Task: estimate the RPBE on r2SCAN+rVV10 geometries result for a shorted FeCAP made of (001)-oriented Pca21 Hf$_{0.5}$Zr$_{0.5}$O$_2$ and W(110) electrodes (8 cation planes thick, ordered alloy, bcc W strained to fit the film, abrupt single-domain model, polarization counted from cubic fluorite, with Nb in place of all the outermost cations and 1/2 O added for each outermost cation at its top interface, polarized toward the top interface) (remark: not checked against measurements).
Answer: electric field across the film thickness (negative when opposing the polarisation) -0.1 MV/cm